Calculated properties

We ran Stillinger-Weber (force field) on tiemannite (HgSe) (under biaxial strain of +1.2% in the (001) plane) and found that its lowest optical phonon at the zone centre (negative if imaginary) is 213.8 cm⁻¹. We ran MEAM (force field) on 9R Li (+2% strain applied along the [0001] axis) and found that its lowest optical phonon at the zone centre (negative if imaginary) is 98.54 cm⁻¹.